{"formula": "Zr3AlC2 MAX phase", "xc": "AM05", "density of states within about 0.4 eV of the Fermi level [states/eV per atom]": 0.319}
{"formula": "C11b Cr2Al", "sg": "I4/mmm, tetragonal", "case": "Cr-site Ni, 1 out of 18", "xc": "SCAN+rVV10", "density of states within about 0.4 eV of the Fermi level [states/eV per atom]": 0.647}
{"formula": "YZrZn2", "sg": "Fm-3m, cubic", "case": "Y-site La, 1 out of 8", "xc": "vdW-DF3-opt1", "density of states within about 0.4 eV of the Fermi level [states/eV per atom]": 0.916}
{"formula": "Cu4ZnAl3", "sg": "Pmma", "case": "neutral Cu vacancy (site 1 of 2), 32-atom cell", "xc": "DFT-HSE06", "density of states within about 0.4 eV of the Fermi level [states/eV per atom]": 0.169}
{"formula": "ScFe4Ga4Al4", "sg": "I4/mmm", "case": "neutral Fe-on-Al antisite, 26-atom cell", "xc": "DFT-HSE06", "density of states within about 0.4 eV of the Fermi level [states/eV per atom]": 0.293, "spin polarisation near the Fermi level [%]": -21.10, "net spin moment of the cell [μB]": 21.36, "largest spin moment on one atom [μB]": 2.961}
{"formula": "CaPt4Si2", "sg": "P4_2/mnm, tetragonal", "case": "neutral Pt-on-Si antisite defect, 28-atom host supercell", "xc": "DFT-HSE06", "density of states within about 0.4 eV of the Fermi level [states/eV per atom]": 0.304}
{"formula": "Hf5C3Si2", "sg": "C2/m, monoclinic", "case": "neutral Si vacancy defect, 30-atom host supercell", "xc": "DFT-PBEsol", "density of states within about 0.4 eV of the Fermi level [states/eV per atom]": 0.323}
{"formula": "Rb2VBr6", "sg": "Fm-3m, cubic", "case": "neutral interstitial Xe, 36-atom host supercell", "xc": "DFT-r2SCAN", "density of states within about 0.4 eV of the Fermi level [states/eV per atom]": 0.260, "spin polarisation near the Fermi level [%]": 99.22, "net spin moment of the cell [μB]": 5.998, "largest spin moment on one atom [μB]": 1.743}
{"formula": "TiPtGa", "sg": "P6_3/mmc, hexagonal", "xc": "DFT-r2SCAN", "density of states within about 0.4 eV of the Fermi level [states/eV per atom]": 0.626}
{"formula": "Pt5S5Se3Te2", "sg": "P3m1, trigonal", "case": "neutral Te vacancy defect (site 2 of 2), 45-atom host supercell", "xc": "rVV10", "density of states within about 0.4 eV of the Fermi level [states/eV per atom]": 0.330}
{"formula": "AsP3", "sg": "R3m, rhombohedral", "xc": "optPBE-vdW", "density of states within about 0.4 eV of the Fermi level [states/eV per atom]": 0.178}
{"formula": "NaAg2Tl3S6", "sg": "C2/m, monoclinic", "xc": "DFT-PBEsol", "density of states within about 0.4 eV of the Fermi level [states/eV per atom]": 0.314, "shear modulus (Hill average) [GPa]": 24.04, "Young's modulus (Hill average) [GPa]": 63.30, "highest zone-centre vibration of the computed cell [cm⁻¹]": 256.5, "energy of mixing from AgTlS2 and NaTlS2 in the R-3m structure [meV/atom]": 11.68, "Poisson's ratio (Hill average)": 0.317}